Formula, System, Functional, Remark, Result
"SiO₂(0001) (α-quartz, bare, siloxane termination)", "reaction H2 → H* + H* (dissociative adsorption), A_cell = 1.44 nm²", HSE06-D3(BJ)//r2SCAN+rVV10, one edge is a state of the slab's back, "calculated gap of the thin slab with its surface states (before the step) 7.71 eV; highest occupied level of the slab (before the step, relative to vacuum) -9.71 eV; lowest unoccupied level of the slab (before the step, relative to vacuum) -2.00 eV"
H-terminated Ge(111) (one H per surface Ge atom), "etch step (*Ge)Si(OH)3 + HCl(g) → *GeH + SiCl(OH)3(g) (HCl breaking the last Si-Ge back bond), A_cell = 1.25 nm²", HSE06-D3(BJ)//r2SCAN+rVV10, "its k-points omit Γ, so the gap may be too wide", "calculated gap of the thin slab with its surface states (before the step) 1.82 eV; highest occupied level of the slab (before the step, relative to vacuum) -4.78 eV; lowest unoccupied level of the slab (before the step, relative to vacuum) -2.96 eV; calculated gap of the thin slab with its surface states (at the transition state) 1.83 eV; calculated gap of the thin slab with its surface states (after the step, with any gaseous product gone) 1.82 eV; highest occupied level of the slab (after the step, with any gaseous product gone, relative to vacuum) -4.87 eV"
H/Si₀.₅Ge₀.₅(100)-(2×1) at a coverage of one H on each dimer atom, "etch step (*Si)GeF3 + HF(g) → *SiH + GeF4(g) (HF breaking the last Ge-Si back bond; once the site has reacted with 2 HF), at the Ge atom initially coordinated to three F at 1.73, 1.75 and 1.75 Å and one Si at 2.39 Å, breaking the 2.39 Å bond, 1.22 nm² supercell", HSE06-D3(BJ)//r2SCAN+rVV10, "its k-points omit Γ, so the gap may be too wide; one random arrangement of the alloy", "calculated gap of the thin slab with its surface states (before the step) 2.22 eV; highest occupied level of the slab (before the step, relative to vacuum) -5.88 eV; lowest unoccupied level of the slab (before the step, relative to vacuum) -3.66 eV; calculated gap of the thin slab with its surface states (at the transition state) 2.08 eV"
"OH/NH-terminated β-Si₃N₄(0001) (6.0 OH/nm², 6.0 NH/nm²)", "etch step (*N)2Si(OH)2 + H2O(g) → (*N)Si(OH)3 + *NH (H2O breaking the Si-N back bond; once the site has reacted with 1 H2O; the site also has a dative bond to *NH2), A_cell = 1.50 nm²", HSE06-D3(BJ)//r2SCAN+rVV10, "includes the relief of any strain from the step before; one edge is a state of the slab's back; other bonds change too; the surface is metastable, as it has a lower form", calculated gap of the thin slab with its surface states (with the products adsorbed) 5.03 eV
otherwise H-covered Si(001)-2×1, "reaction B(C2H5)2* → BH(C2H5)* + C2H4(g) (β-hydride elimination; the group's β H atom goes to the B atom that bore the alkyl) at the two atoms of one dimer (Si-B(C2H5)2 and Si-H), 2.36 nm² cell", HSE06-D3(BJ)//r2SCAN+rVV10, "its k-points omit Γ, so the gap may be too wide", "calculated gap of the thin slab with its surface states (before the step) 2.40 eV; highest occupied level of the slab (before the step, relative to vacuum) -5.45 eV; lowest unoccupied level of the slab (before the step, relative to vacuum) -3.05 eV; calculated gap of the thin slab with its surface states (after the step, with any gaseous product gone) 2.41 eV; highest occupied level of the slab (after the step, with any gaseous product gone, relative to vacuum) -5.53 eV; lowest unoccupied level of the slab (after the step, with any gaseous product gone, relative to vacuum) -3.12 eV"
"fluorinated monoclinic ZrO2(001), with 7.5 bridging F per nm²", "etch step HF(g) → F (on 1 Zr) + H (on 1 O) (HF splitting its H-F bond, starting over Zr and O), A_cell = 1.07 nm²", HSE06-D3(BJ)//r2SCAN+rVV10, -, "calculated gap of the thin slab with its surface states (before the step) 5.55 eV; highest occupied level of the slab (before the step, relative to vacuum) -8.92 eV; lowest unoccupied level of the slab (before the step, relative to vacuum) -3.36 eV; calculated gap of the thin slab with its surface states (with the products adsorbed) 5.54 eV"
hydroxylated α-Al₂O₃(0001) surface bearing 15.3 bridging OH per nm², "reaction O-AlMeCl* + N2O → O-AlCl(OMe)* + N2 (oxidant's insertion; following O-H* + AlMe2Cl → O-AlMeCl* + CH4; the grafted Al is bonded to one O and two OH of the surface), A_cell = 1.37 nm²", r2SCAN+rVV10, -, calculated gap of the thin slab with its surface states (before the step) 4.96 eV; calculated gap of the thin slab with its surface states (at the transition state) 2.37 eV
"amorphous Si2N2O with 1.7 NH2, 3.4 OH and 3.4 NH per nm²", "etch step (*O)SiF3 + HCl(g) → *OH + SiClF3(g) (HCl breaking the last Si-O back bond; once the site has reacted with 2 HF; the site also has a dative bond to *NH2), at the Si that starts bonded to F at 1.64, F at 1.64, F at 1.67, N at 1.75 and O at 1.77 Å, whose 1.77 Å bond breaks, 1.18 nm² cell", r2SCAN+rVV10, "one patch of a glass that a learned potential made; one site of one small amorphous model; the reference surface relaxed to a lower form; the surface is metastable, as it has a lower form", calculated gap of the thin slab with its surface states (before the step) 4.46 eV; calculated gap of the thin slab with its surface states (at the transition state) 4.41 eV
GaN(101̄0) passivated with one NH₂ group per top-layer Ga and one H atom per top-layer N, "reaction N-H* + Ti(NMe2)4 → N-Ti(NMe2)3* + HNMe2 (first ligand exchange), A_cell = 0.99 nm²", HSE06-D3(BJ)//r2SCAN+rVV10, -, "calculated gap of the thin slab with its surface states (before the step) 3.57 eV; highest occupied level of the slab (before the step, relative to vacuum) -5.75 eV; lowest unoccupied level of the slab (before the step, relative to vacuum) -2.18 eV; calculated gap of the thin slab with its surface states (at the transition state) 3.16 eV; calculated gap of the thin slab with its surface states (after the step, with any gaseous product gone) 3.15 eV; highest occupied level of the slab (after the step, with any gaseous product gone, relative to vacuum) -5.12 eV"
"hydroxylated monoclinic HfO2(-111), with 2.3 terminal OH and 2.3 bridging OH per nm²", "reaction O-H* + O-Mg(OH)* → (O)2Mg* + H2O (condensation; following O-H* + MgCp2 → O-Mg(C5H5)* + CpH and then O-Mg(C5H5)* + H2O → O-Mg(OH)* + CpH; the grafted Mg is bonded to two O and one OH of the surface), 1.31 nm² cell", HSE06-D3(BJ)//r2SCAN+rVV10, -, "calculated gap of the thin slab with its surface states (before the step) 5.83 eV; highest occupied level of the slab (before the step, relative to vacuum) -7.28 eV; lowest unoccupied level of the slab (before the step, relative to vacuum) -1.45 eV; calculated gap of the thin slab with its surface states (at the transition state) 5.35 eV; calculated gap of the thin slab with its surface states (after the step, with any gaseous product gone) 4.85 eV; highest occupied level of the slab (after the step, with any gaseous product gone, relative to vacuum) -6.56 eV"
hydroxylated MgO(111) with 13.1 OH per nm² in bridging sites, "etch step *Mg + *OH + HI(g) → *Mg-I + H2O(g) (HI turning OH into H2O), A_cell = 0.91 nm²", HSE06-D3(BJ)//r2SCAN+rVV10, -, "calculated gap of the thin slab with its surface states (before the step) 3.84 eV; highest occupied level of the slab (before the step, relative to vacuum) -4.51 eV; lowest unoccupied level of the slab (before the step, relative to vacuum) -0.67 eV; calculated gap of the thin slab with its surface states (after the step, with any gaseous product gone) 3.41 eV; highest occupied level of the slab (after the step, with any gaseous product gone, relative to vacuum) -6.18 eV; lowest unoccupied level of the slab (after the step, with any gaseous product gone, relative to vacuum) -2.77 eV"
clean AlN(0001) (2×2) Al-adatom surface, "reaction AsH3(g) → AsH2* + H* (dissociative adsorption; AsH2 goes to the Al rest atom and H to the Al adatom) at an adatom and the nearest rest atom (bare Al and bare Al), A_cell = 1.00 nm²", HSE06-D3(BJ)//r2SCAN+rVV10, "its k-points omit Γ, so the gap may be too wide", "calculated gap of the thin slab with its surface states (before the step) 1.88 eV; highest occupied level of the slab (before the step, relative to vacuum) -4.66 eV; lowest unoccupied level of the slab (before the step, relative to vacuum) -2.78 eV; calculated gap of the thin slab with its surface states (at the transition state) 1.71 eV"